Simulation summary

We ran DFT (r2SCAN) on monoclinic Tb4Mg3Co2 in No. 10 and found that its shear modulus is 24 GPa and its Young's modulus is 62 GPa.
When YIrGe in Pnma is calculated with DFT (r2SCAN), the shear modulus is 72 GPa and the Young's modulus is 185 GPa.
We ran r²SCAN+rVV10 on triclinic NaC3H10P2O7N·H2O in No. 2 and found that its shear modulus is 14 GPa and its Young's modulus is 38 GPa.
When trigonal Sr2H3I in No. 164 is calculated with DFT (r2SCAN), the shear modulus is 22 GPa and the Young's modulus is 55 GPa.
We ran r²SCAN+U on monoclinic Ag3FeV2O8 in No. 15 and found that its shear modulus is 22 GPa and its Young's modulus is 61 GPa.
We ran r²SCAN+rVV10 on CdZnSi2As4 in I-4 and found that its shear modulus is 41 GPa and its Young's modulus is 103 GPa.
When rhombohedral VMnFe4Si2 in No. 166 is calculated with DFT (r2SCAN), the shear modulus is 140 GPa and the Young's modulus is 351 GPa.
We ran DFT (r2SCAN) on double perovskite Ba2ZnMoO6 and found that its shear modulus is 63 GPa and its Young's modulus is 165 GPa.
We ran DFT (r2SCAN) on hexagonal AgCd3 in No. 187 and found that its shear modulus is 25 GPa and its Young's modulus is 67 GPa.
When La6Ir2O in P21/c is calculated with DFT (r2SCAN), the shear modulus is 19 GPa and the Young's modulus is 52.1 GPa.
We ran DFT (r2SCAN) on Bi2MgO6 in P42/mnm and found that its shear modulus is 70 GPa and its Young's modulus is 181 GPa.
When rock-salt magnesium selenide is calculated with r²SCAN+rVV10, the shear modulus is 48 GPa and the Young's modulus is 116 GPa.
We ran DFT (r2SCAN) on cubic calcium polonide in No. 225 and found that its shear modulus is 23 GPa and its Young's modulus is 57 GPa.
We ran DFT (r2SCAN) on orthorhombic Gd2CoSn4 in No. 62 and found that its shear modulus is 42 GPa and its Young's modulus is 107 GPa.
We ran DFT (r2SCAN) on Li2Cd2O3 in C2/m and found that its shear modulus is 40 GPa and its Young's modulus is 102 GPa.
When hexagonal CoTa3S6 in No. 182 is calculated with DFT (r2SCAN), the shear modulus is 65.8 GPa and the Young's modulus is 159 GPa.